First-principles data

| Compound | Symmetry | Case | Theory | Remark | Result |
|---|---|---|---|---|---|
| Ga5As2Sb3 | Cm | neutral Ga vacancy (site 3 of 5), 30-atom cell | DFT (r2SCAN) | - | avg. 1NN radial relaxation around the defect (+ outward, − inward) -0.203 Å; largest displacement of a host atom 0.369 Å |
| Ta₂Mo | No. 164 | neutral tantalum on the molybdenum site (TaMo), 36-atom host supercell | DFT (r2SCAN) | - | avg. 1NN radial relaxation around the defect (+ outward, − inward) 0.043 Å; largest displacement of a host atom 0.057 Å |
| Nb₂PtNi | No. 123 | neutral platinum on the niobium site (PtNb), 32-atom host supercell | DFT (r2SCAN) | - | avg. 1NN radial relaxation around the defect (+ outward, − inward) -0.015 Å; largest displacement of a host atom 0.041 Å |
| LaCoAs₂ | No. 139 | neutral arsenic vacancy (VAs) (4-fold site), 32-atom host supercell | DFT (r2SCAN) | - | avg. 1NN radial relaxation around the defect (+ outward, − inward) -0.310 Å; largest displacement of a host atom 0.317 Å |
| AlB₂PAs₂ | No. 44 | neutral phosphorus on the arsenic site (PAs), 30-atom host supercell | DFT (r2SCAN) | - | avg. 1NN radial relaxation around the defect (+ outward, − inward) -0.082 Å; largest displacement of a host atom 0.083 Å |
| Ca₂TaIr₄Si₃ | No. 115 | neutral silicon vacancy (VSi) (4-fold site), 30-atom host supercell | DFT (r2SCAN) | - | avg. 1NN radial relaxation around the defect (+ outward, − inward) 0.150 Å; largest displacement of a host atom 0.161 Å |
| Ta₂IrGa₃ | No. 194 | neutral gallium vacancy (VGa), 36-atom host supercell | DFT (r2SCAN) | doubtful: the result may have an error that comes from the set-up or the analysis | avg. 1NN radial relaxation around the defect (+ outward, − inward) -0.080 Å |
| UCo₂Si₂ | No. 69 | neutral uranium vacancy (VU), 30-atom host supercell | DFT (PBEsol) | - | avg. 1NN radial relaxation around the defect (+ outward, − inward) -0.006 Å; largest displacement of a host atom 0.146 Å |
| SrMg₂WN₄ | No. 31 | neutral magnesium vacancy (VMg), 32-atom host supercell | DFT (r2SCAN) | - | avg. 1NN radial relaxation around the defect (+ outward, − inward) 0.241 Å; largest displacement of a host atom 0.347 Å |
| Cs3MnCl5 | I4/mcm | neutral Cs vacancy (10-fold site), 36-atom cell | DFT (r2SCAN) | - | avg. 1NN radial relaxation around the defect (+ outward, − inward) 0.255 Å; largest displacement of a host atom 0.274 Å |
| Zr₅CuSb₃ | No. 193 | neutral zirconium on the copper site (ZrCu), 36-atom host supercell | DFT (r2SCAN) | - | avg. 1NN radial relaxation around the defect (+ outward, − inward) 0.149 Å; largest displacement of a host atom 0.205 Å |
| Rh2Pt | Pnma | neutral Rh-on-Pt antisite, 24-atom cell | DFT (r2SCAN) | - | avg. 1NN radial relaxation around the defect (+ outward, − inward) -0.016 Å; largest displacement of a host atom 0.018 Å |
| Sc₃Zr₃MnSb₂ | No. 189 | neutral manganese on the zirconium site (MnZr), 27-atom host supercell | DFT (r2SCAN) | - | avg. 1NN radial relaxation around the defect (+ outward, − inward) -0.017 Å; largest displacement of a host atom 0.108 Å |
| MgTa₄Rh₅ | No. 123 | neutral rhodium on the magnesium site (RhMg), 40-atom host supercell | DFT (r2SCAN) | - | avg. 1NN radial relaxation around the defect (+ outward, − inward) -0.011 Å; largest displacement of a host atom 0.082 Å |
| In4P3As | P-4m2 | neutral In vacancy (next to 4 P), 32-atom cell | DFT (r2SCAN) | - | avg. 1NN radial relaxation around the defect (+ outward, − inward) -0.132 Å; largest displacement of a host atom 0.151 Å |
| Hf₃ZrC₂S₂ | No. 156 | neutral hafnium vacancy (VHf) (site 2 of 3), 32-atom host supercell | DFT (r2SCAN) | - | avg. 1NN radial relaxation around the defect (+ outward, − inward) 0.108 Å; largest displacement of a host atom 0.108 Å |
| Ni₃Se₄O₁₀Cl₂ | No. 12 | neutral oxygen vacancy (VO) (site 1 of 3), 38-atom host supercell | DFT (r2SCAN) | not the ground state | avg. 1NN radial relaxation around the defect (+ outward, − inward) -0.270 Å; largest displacement of a host atom 0.277 Å |
| Y₂Pd₃Ga₄Al | No. 115 | neutral aluminum on the gallium site (AlGa) (site 1 of 3), 30-atom host supercell | DFT (r2SCAN) | - | avg. 1NN radial relaxation around the defect (+ outward, − inward) -0.011 Å; largest displacement of a host atom 0.017 Å |
| Fe₄CoNi₁₁ | No. 12 | neutral iron vacancy (VFe) (next to 1 Co and 11 Ni), 48-atom host supercell | DFT (PBEsol) | - | avg. 1NN radial relaxation around the defect (+ outward, − inward) -0.019 Å; largest displacement of a host atom 0.028 Å |
| La₄SbSe₂S | No. 74 | neutral antimony vacancy (VSb), 32-atom host supercell | DFT (r2SCAN) | - | avg. 1NN radial relaxation around the defect (+ outward, − inward) -0.025 Å; largest displacement of a host atom 0.036 Å |
| RhCu₅ | No. 155 | neutral copper vacancy (VCu) (next to 10 Cu and 2 Rh), 24-atom host supercell | DFT (r2SCAN) | - | avg. 1NN radial relaxation around the defect (+ outward, − inward) -0.018 Å; largest displacement of a host atom 0.042 Å |
| Sr₂NiAuN | No. 123 | neutral nitrogen vacancy (VN), 30-atom host supercell | DFT (r2SCAN) | - | avg. 1NN radial relaxation around the defect (+ outward, − inward) 0.079 Å; largest displacement of a host atom 0.079 Å |
| Zn₆S₅Se | No. 157 | neutral selenium on the sulfur site (SeS) (site 1 of 2), 36-atom host supercell | DFT (r2SCAN) | - | avg. 1NN radial relaxation around the defect (+ outward, − inward) 0.085 Å; largest displacement of a host atom 0.088 Å |
| Sc₃SnO | No. 221 | neutral scandium vacancy (VSc), 35-atom host supercell | DFT (r2SCAN) | - | avg. 1NN radial relaxation around the defect (+ outward, − inward) 0.029 Å; largest displacement of a host atom 0.199 Å |
| TiMo3S4Se4 | P3m1 | neutral Se vacancy (site 1 of 4), 36-atom cell | r²SCAN+D3(BJ) | - | avg. 1NN radial relaxation around the defect (+ outward, − inward) -0.012 Å; largest displacement of a host atom 0.068 Å |
| TaIrCo₄ | No. 216 | neutral cobalt vacancy (VCo), 24-atom host supercell | DFT (r2SCAN) | - | avg. 1NN radial relaxation around the defect (+ outward, − inward) -0.104 Å; largest displacement of a host atom 0.114 Å |
| SrMg2Zn9 | C2/m | neutral Zn-on-Mg antisite, 36-atom cell | DFT (r2SCAN) | - | avg. 1NN radial relaxation around the defect (+ outward, − inward) -0.013 Å; largest displacement of a host atom 0.054 Å |
| Sn2Se3 | Cc | neutral Se vacancy (site 2 of 3), 30-atom cell | DFT (r2SCAN) | - | avg. 1NN radial relaxation around the defect (+ outward, − inward) -0.359 Å; largest displacement of a host atom 0.508 Å |
| AgAl | No. 107 | neutral silver vacancy (VAg) (site 2 of 4), 24-atom host supercell | DFT (r2SCAN) | - | avg. 1NN radial relaxation around the defect (+ outward, − inward) -0.043 Å; largest displacement of a host atom 0.107 Å |
| PdNi₃Se₆ | No. 146 | neutral nickel vacancy (VNi) (site 3 of 3), 30-atom host supercell | DFT (r2SCAN) | - | avg. 1NN radial relaxation around the defect (+ outward, − inward) -0.001 Å; largest displacement of a host atom 0.177 Å |
| ordered Hf₀.₂Ti₀.₈C | No. 87 | neutral hafnium vacancy (VHf), 40-atom host supercell | DFT (r2SCAN) | - | avg. 1NN radial relaxation around the defect (+ outward, − inward) 0.038 Å; largest displacement of a host atom 0.059 Å |
| PdAgCu₄Sn₂ | No. 6 | neutral tin on the copper site (SnCu) (site 1 of 4), 32-atom host supercell | DFT (r2SCAN) | - | avg. 1NN radial relaxation around the defect (+ outward, − inward) 0.111 Å; largest displacement of a host atom 0.324 Å |